| compound | system | functional | remark | result |
|---|---|---|---|---|
| non-crystalline In-Zn oxide of metal composition In:Zn = 5:1 | O atom (of a hydroxyl; neighbours Zn at 2.02 Å (which has 4 O), In at 2.18 Å (6 O), In at 2.37 Å (6 O); H at 0.992 Å; 0.99 Å from the defect) at interstitial H (charge +1; as a hydroxyl; nearest metals Zn at 2.4 Å, In at 2.6 Å, In at 2.7 Å, In at 3.0 Å and In at 3.1 Å), 1 eV line broadening, absolute energy scale set by the measured peak of ZnO | r²SCAN with half a core hole | such values missed their lab check; a learned potential made the glass | O K-edge onset energy (σ = 0.25 Mb) 533.16 eV; centroid energy of the O K-edge absorption spectrum between 528 and 548 eV 539.93 eV; location of the 1st of 2 maxima in the O K-edge absorption cross-section 535.9 eV; O K-edge XAS peak position (peak 2 of 2) 540.1 eV |
| amorphous In-Ga oxide (In:Ga = 1:1) | O atom (neighbours In at 2.22 Å (which has 5 O), In at 2.24 Å (5 O), Ga at 2.24 Å (5 O), In at 2.30 Å (5 O); 2.42 Å from the defect) at an O vacancy (charge +2; the missing O was bonded to 2 In and 1 Ga; nearest metals In at 1.9 Å, In at 2.3 Å, Ga at 2.6 Å, Ga at 3.1 Å and In at 3.2 Å), 1 eV broadening, energy scale calibrated to ZnO's measured peak | LAK with a full core hole on r²SCAN geometries | such values missed their lab check; a learned potential made the glass | O K-edge onset energy (σ = 0.25 Mb) 531.12 eV; centroid energy of the O K-edge absorption spectrum between 528 and 548 eV 537.85 eV; location of the 1st of 2 maxima in the O K-edge absorption cross-section 532.3 eV; O K-edge XAS peak position (peak 2 of 2) 535.4 eV |
| amorphous phase of In-Ga-Zn-O with 2:3:1 cation stoichiometry | O atom (of a hydroxyl; neighbours Ga at 1.91 Å (which has 4 O), In at 2.25 Å (5 O), Zn at 2.45 Å (5 O); H at 0.982 Å; 0.98 Å from the defect) at interstitial H (charge +1; as a hydroxyl; nearest metals Ga at 2.5 Å, In at 2.7 Å, In at 2.9 Å, Zn at 3.1 Å and Ga at 3.1 Å), 1 eV line broadening, absolute energy scale set by the measured peak of ZnO | LAK with a full core hole on r²SCAN geometries | such values missed their lab check; a learned potential made the glass | O K-edge onset energy (σ = 0.25 Mb) 533.61 eV; centroid energy of the O K-edge absorption spectrum between 528 and 548 eV 539.34 eV; energy of the sole O K-edge XANES peak 538.3 eV |
| non-crystalline Ga-Zn oxide of metal composition Ga:Zn = 1:5 | O atom (neighbours Zn at 1.96 Å (which has 4 O), Zn at 1.99 Å (3 O), Zn at 2.06 Å (4 O), Zn at 2.10 Å (5 O); 2.49 Å from the defect) at an O vacancy (charge 0; the missing O was bonded to 1 Ga and 2 Zn; nearest metals Zn at 1.6 Å, Zn at 1.6 Å, Ga at 1.6 Å, Zn at 3.2 Å and Zn at 3.4 Å), 1 eV line broadening, absolute energy scale set by the measured peak of ZnO | LAK with a full core hole on r²SCAN geometries | such values missed their lab check; a learned potential made the glass | O K-edge onset energy (σ = 0.25 Mb) 530.94 eV; centroid energy of the O K-edge absorption spectrum between 528 and 548 eV 538.58 eV; location of the 1st of 3 maxima in the O K-edge absorption cross-section 534.1 eV; O K-edge XAS peak position (peak 2 of 3) 540.2 eV; energy of the 3rd of 3 peaks in the O K-edge XAS spectrum 542.9 eV |
| amorphous In-Ga-Zn oxide (In:Ga:Zn = 3:1:1) | O atom (neighbours Ga at 1.86 Å (which has 4 O), In at 2.03 Å (4 O), Zn at 2.07 Å (4 O); 2.88 Å from the defect) at an O vacancy (charge +2; the missing O was bonded to 4 In; nearest metals In at 2.2 Å, In at 2.5 Å, In at 2.6 Å, In at 2.7 Å and In at 3.1 Å), 1 eV broadening, energy scale calibrated to ZnO's measured peak | LAK with a full core hole on r²SCAN geometries | such values missed their lab check; a learned potential made the glass | O K-edge onset energy (σ = 0.25 Mb) 530.61 eV; centroid energy of the O K-edge absorption spectrum between 528 and 548 eV 538.42 eV; location of the 1st of 4 maxima in the O K-edge absorption cross-section 530.8 eV; O K-edge XAS peak position (peak 2 of 4) 535.4 eV; energy of the 3rd of 4 peaks in the O K-edge XAS spectrum 538.8 eV; O K-edge NEXAFS peak position (4th of 4) 541.5 eV |
| non-crystalline Ga-Zn oxide of metal composition Ga:Zn = 5:1 | O atom (neighbours Ga at 1.91 Å (which has 4 O), Ga at 1.93 Å (5 O), Ga at 1.99 Å (5 O)), quenched structure 2, no defects, broadening of 1 eV, energy axis shifted so the ZnO peak matches experiment | r²SCAN with a full core hole | such values missed their lab check; a learned potential made the glass | O K-edge onset energy (σ = 0.25 Mb) 532.27 eV; centroid energy of the O K-edge absorption spectrum between 528 and 548 eV 539.26 eV; location of the 1st of 3 maxima in the O K-edge absorption cross-section 533.9 eV; O K-edge XAS peak position (peak 2 of 3) 537.5 eV; energy of the 3rd of 3 peaks in the O K-edge XAS spectrum 541.2 eV |
| amorphous phase of In-Ga-Zn-O with 3:2:1 cation stoichiometry | O atom (neighbours Ga at 1.88 Å (which has 4 O), Ga at 1.93 Å (4 O), In at 2.13 Å (6 O); 1.45 Å from the defect) at an O vacancy (charge +2; the missing O was bonded to 1 In and 2 Ga; nearest metals Ga at 1.7 Å, In at 2.3 Å, Ga at 2.9 Å, Ga at 3.0 Å and In at 3.5 Å), 1 eV line broadening, absolute energy scale set by the measured peak of ZnO | LAK with a full core hole on r²SCAN geometries | such values missed their lab check; a learned potential made the glass | O K-edge onset energy (σ = 0.25 Mb) 532.20 eV; centroid energy of the O K-edge absorption spectrum between 528 and 548 eV 538.19 eV; location of the 1st of 3 maxima in the O K-edge absorption cross-section 534.4 eV; O K-edge XAS peak position (peak 2 of 3) 537.9 eV; energy of the 3rd of 3 peaks in the O K-edge XAS spectrum 545.4 eV |
| amorphous phase of In-Ga-Zn-O with 2:1:1 cation stoichiometry | O atom (neighbours Ga at 1.80 Å (which has 4 O), In at 2.09 Å (6 O), In at 2.19 Å (5 O)), quenched structure 7, no defects, broadening of 1 eV, energy axis shifted so the ZnO peak matches experiment | r²SCAN with a full core hole | such values missed their lab check; a learned potential made the glass | O K-edge onset energy (σ = 0.25 Mb) 532.07 eV; centroid energy of the O K-edge absorption spectrum between 528 and 548 eV 538.54 eV; location of the 1st of 3 maxima in the O K-edge absorption cross-section 533.8 eV; O K-edge XAS peak position (peak 2 of 3) 537.0 eV; energy of the 3rd of 3 peaks in the O K-edge XAS spectrum 540.4 eV |